crystal; case; method; remark; result
silicon (100) surface (2×1) whose dimers each carry one hydrogen atom and one NH₂ group, with all the groups on the same side of the row; "Cl atom (bonded to Al; accepting an H bond from N) of intact adsorbed AlMe2Cl, surface coverage 0.85 nm⁻²"; HSE06 ΔSCF on r²SCAN+rVV10 geometries; its lab check passed, but had no case like this; BE(Cl 2p3/2) relative to E_vac of the surface prior to adsorption (single-line experimental calibration) 202.72 eV
(101)-oriented α-cristobalite SiO₂ with a single-silanol surface concentration of 4.9 × 10¹⁴ cm⁻²; "Cl atom (in Cl3H3MoN2; bonded to Mo; accepting 2 H bonds from O) of the adsorbed product of the step O-MoCl4* + N2H4 → O-MoCl3(NHNH2)* + HCl (earlier: MoCl5 binds at O-H and loses Cl as HCl), surface coverage 0.61 nm⁻²"; HSE06 ΔSCF on r²SCAN+rVV10 geometries; "its lab check passed, but had no case like this; the product may have lower forms"; BE(Cl 2p3/2) relative to E_vac of the surface prior to adsorption (single-line experimental calibration) 204.09 eV
clean Rh(111); "Cl atom (bonded to S; one of 2 alike) of intact adsorbed SOCl2, surface coverage 1.01 nm⁻²"; RPBE ΔSCF on r²SCAN+rVV10 geometries; at best metastable, as a reacted form is lower; Cl 2p3/2 BE (vs. EF, one-point calibration to experiment) 197.57 eV
clean Ru(0001); Cl atom (bonded to 3 Ru of the surface) of the adsorbed product of the step TaCl5 → TaCl4* + Cl*, surface coverage 0.99 nm⁻²; r²SCAN ΔSCF on r²SCAN+rVV10 geometries; "its lab check passed, but had no case like this; the product may have lower forms"; Cl 2p3/2 BE (vs. EF, one-point calibration to experiment) 198.83 eV
clean Cu(111); "Cl atom (in Al2Cl5; bonded to 2 Al) of reacted Al2Cl6 (split into Al2Cl5 (on Cu) and Cl (on Cu)), surface coverage 1.14 nm⁻²"; RPBE ΔSCF on r²SCAN+rVV10 geometries; "its lab check passed, but had no case like this; other products may be lower"; Cl 2p3/2 BE (vs. EF, one-point calibration to experiment) 199.74 eV
clean (001)-oriented monoclinic HfO₂ surface; "Cl atom (bonded to Hf of the surface; accepting an H bond from O) of reacted HCl (split into Cl (on Hf) and H (on O)), surface coverage 0.95 nm⁻²"; HSE06 ΔSCF on r²SCAN+rVV10 geometries; "its lab check passed, but had no case like this; the surface is metastable, as it has a lower form; other products may be lower"; BE(Cl 2p3/2) relative to E_vac of the surface prior to adsorption (single-line experimental calibration) 204.45 eV
hydroxylated α-Al2O3(0001), with 15.3 bridging OH per nm²; "Cl atom (in AlClHO; bonded to Al; accepting an H bond from O) of the adsorbed product of the step O-AlCl2* + H2O → O-AlCl(OH)* + HCl (earlier: AlCl3 monomer binds at O-H and loses Cl as HCl), coverage 0.73 per nm²"; r²SCAN ΔSCF on r²SCAN+rVV10 geometries; "its lab check passed, but had no case like this; the product may have lower forms"; BE(Cl 2p3/2) relative to E_vac of the surface prior to adsorption (single-line experimental calibration) 202.43 eV
AlN(101̄0) with 1 ML of NH₂ on Al and 1 ML of H on N (1 ML = one per top-layer atom of that element); "Cl atom (in ClMoO2; bonded to Mo) of the adsorbed product of the step N-H* + MoO2Cl2 → N-MoO2Cl* + HCl, surface coverage 1.08 nm⁻²"; PBEsol ΔSCF on r²SCAN+rVV10 geometries; "its lab check passed, but had no case like this; the product may have lower forms"; BE(Cl 2p3/2) relative to E_vac of the surface prior to adsorption (single-line experimental calibration) 202.60 eV